When rhombohedral LiZr2Rh2CuPbSn (No. 160) (temperature: 600, bands: hse06, carriers: holes, doping: 19) is calculated with phonons at Γ and the response to a field (r2SCAN+rVV10), the static permittivity entered in the AMSET transport calculation is 39.4 and the effective polar optical phonon energy is 20 meV.
We ran DFT (r2SCAN) on rhombohedral Rb6K6WO6 (No. 148) and found that its incompressibility is 4 GPa.
When orthorhombic ScAl3N4 (No. 31) is calculated with r2SCAN, for one domain at 0 K, the absolute c-axis piezoelectric strain coefficient d_33 is 11.9 pC/N.
We ran hybrid DFT (HSE06) on monoclinic Bi4MgO9 (No. 13) and found that its calculated band-gap energy is 2.59 eV.
We ran DFT (r2SCAN) on Li3Pd4Be16Al (P-43m) and found that its formation energy per atom is -0.34 eV per atom.
We ran DFT (r2SCAN) on orthorhombic Th2ScH6 (No. 71) and found that its V/N is 12.2 Å^3/atom.
When trigonal magnesium orthosilicate (11-22) (No. 164) is calculated with DFT (r2SCAN), the E_surf is 1.72 J m-2.
We ran DFT (r2SCAN) on trigonal Cu2AgSi3P3S3 (10-10) (No. 157) and found that its E_surf is 0.57 J m-2.
We ran r2SCAN+rVV10 on orthorhombic HfSnS3 (102) (No. 62) and found that its E_surf is 0.31 J m-2.
We ran Boltzmann equation in PET-MAD, on a structure that the potential relaxed and DFT didn't on tetragonal SrCu2O4 (No. 88) (temperature: 300) and found that its relative weight of the Wigner coherence term in κ_lat at 300 K (BTE with an ML interatomic potential) is 2.63 %, its four-phonon scattering fraction for heat-carrying phonons at 300 K (BTE, MLIP) is 4.5 %, its phonon mean free path at which the normalized cumulative κ_L reaches 0.5 (BTE with an MLFF, T = 300 K) is 63.2 nm, its κ_lat (a axis, 300 K, MLIP-BTE) is 12.44 W/(m·K), its κ_ph,b (300 K, MLIP + BTE) is 12.44 W/(m·K) and its MLIP-based BTE lattice thermal conductivity along c at 300 K is 12.32 W/(m·K).
When orthorhombic Li3MgV4Co5Ge5 (No. 44) is calculated with hybrid DFT (HSE06), the calculated band-gap energy is 0.97 eV.
When hexagonal NaHg7 (No. 187) is calculated with DFT (r2SCAN), the shear modulus is 2 GPa and the tensile modulus is 7 GPa.
When tetragonal Pd5CuZnH3 (No. 107) is calculated with r2SCAN+rVV10, the formation energy per atom is -0.21 eV per atom.
We ran hybrid DFT (HSE06) on tetragonal TlAlSe2 (No. 140) (carriers: both) and found that its p-type Fermi surface complexity factor calculated with the HSE06 hybrid functional is 3.3, its assured hole complexity factor calculated with the HSE06 hybrid functional is 3.3, its smallest HSE06-calculated vertical energy distance from the hole band to the next band near the VB edge is 0.60 eV and its HSE06 mean effective mass m* of the heavier charge carrier is 0.50 m₀.
We ran DFT (r2SCAN) on monoclinic Ba3Sr2Co2N4 (No. 14) (temperature: 300) and found that its Γ_4ph/Γ_total of heat-carrying phonons at 300 K (r2SCAN, BTE) is 24.0 % and its phonon mean free path at which the normalized cumulative κ_L reaches 0.5 (BTE with r2SCAN, T = 300 K) is 19.6 nm.
When tetragonal zirconium oxysulfide (No. 129) is calculated with DFT (r2SCAN), the lattice thermal conductivity along the a axis at 300 K from the Boltzmann transport equation with r2SCAN is 19.02 W/(m·K), the r2SCAN lattice thermal conductivity κ_L in the b direction at 300 K from the phonon Boltzmann equation is 19.02 W/(m·K), the r2SCAN BTE lattice thermal conductivity along c at 300 K is 10.46 W/(m·K), the phonon mean free path at which the normalized cumulative κ_L reaches 0.5 (BTE with r2SCAN, T = 300 K) is 18.5 nm, the r2SCAN-BTE orientationally averaged lattice thermal conductivity at 300 K in the isotopically pure limit is 16.59 W/(m·K) and the Γ_4ph/Γ_total of heat-carrying phonons at 300 K (r2SCAN, BTE) is 3.5 %.